Crystal & Space group & Functional & Remark & CBM effective mass [m0] \\
\hline
Li2ZnTiO4 & P-6m2 & PBE & doubtful & 0.95 \\
Ga5P2As2Sb & Imm2 & PBEsol & - & 0.05 \\